* TiN (space group R3m): DFT-LDA (remark: doubtful: it includes the strain energy of another functional's geometry) ΔE relative to the B1 phase 102.8 meV per atom
* NiAs-type BaO, started as P63/mmc: rigid-ion Morse (force field) ΔE relative to the B1 phase 68.76 meV per atom